r2SCAN gives the Σ5 (001) twist grain boundary in rock-salt ZrN (remark: not checked against measurements; the cut leaves faces that lie above the crystal's plain ones) a work of separation per unit area of 1.56 J m-2.

PBEsol predicts that the Σ51 (117)[1-10] symmetric tilt grain boundary in rock-salt HfN (remark: not checked against measurements; the cut leaves faces that lie above the crystal's plain ones; may depend on the cell's size) has a work of separation per unit area of 2.59 J m-2.

RPBE predicts that the Σ59 [1-10](553) STGB in FCC Rh (remark: not checked against measurements) has a work of separation per unit area of 2.86 J m-2.

PBEsol gives the Σ11(332)[1-10] symmetric tilt boundary in an fcc Al bicrystal (remark: not checked against measurements) a work of separation per unit area of 1.64 J m-2.

HSE06 gives the (-113) twin grain boundary in monoclinic HfO2 (remark: not checked against measurements; may depend on the cell's size) a work of separation per unit area of 1.73 J m-2.

HSE06 predicts that the rutile TiO2 (111)[1-10] symmetric tilt grain boundary (remark: not checked against measurements; may depend on the cell's size) has a work of separation per unit area of 1.62 J m-2.

RPBE gives (20-23)/(20-23) symmetric tilt interface with common [1-210] axis between two grains of hcp Re (remark: not checked against measurements) a work of separation per unit area of 5.06 J m-2.

RPBE gives the Σ49 (853)[-111] symmetric tilt grain boundary in bcc W (remark: not checked against measurements) a work of separation per unit area of 4.44 J m-2.